1. InGaAlAs3 (space group P3m1), (11-20) surface, 4.1 Å film: LDA mean distance to the nearest neighbour 2.419 Å, distance between the film's outermost nuclei 2.796 Å, shortest distance between two atoms 2.383 Å
2. MoSeTe (space group R3m), two-dimensional crystal, N = 4 layers: r2SCAN+D3(BJ) mean distance to the nearest neighbour 2.597 Å, height between the outermost atoms 23.72 Å, mean spacing of the layers 6.757 Å